First-principles data

When the reaction [C2H3O2]* + MoCl5 → Cl* + [C2H3O2]MoCl4* at a full inhibitor layer of acetic acid (bound by AcOH + OH* → C2H3O2* + H2O; 3.9 per nm²), less one molecule per cell, on amorphous Ta2O5 surface with an OH density of 4.7 nm⁻² (1.27 nm² cell, gas at 10 Pa) is calculated with transition-state theory on r2SCAN+rVV10 (remark: not checked against measurements; a higher saddle may lie on the way; an unconfirmed saddle; one patch of a glass that a learned potential made; other bonds change too; the slab has a lower form; with estimated vibrations), the log10 of the pre-exponential factor for the reaction from the adsorbed state in s⁻¹ at 400 °C is 13.2 and the log k (base 10, k in s⁻¹) for the surface reaction from the adsorbed state at 400 °C is 8.3.